hexagonal TaNbCo6 [P-6m2, no. 187] (uniaxial strain ε = +3.6% along [1-100]) was studied in DFT (PBEsol), where its atomic volume equals 11.7 Å³/atom.